Calculated properties

C54 TiGe2 in Fddd, (001)-oriented surface, film 13.1 angstroms in thickness / DFT-LDA / calculated band gap: 0.00 eV [measured: bulk TiGe2 (Fddd): band gap = 0 eV (metallic, no gap)]
monoclinic hafnium tin selenide HfSn2Se6 in C2/m / HSE06@PBE / calculated band gap: 0.68 eV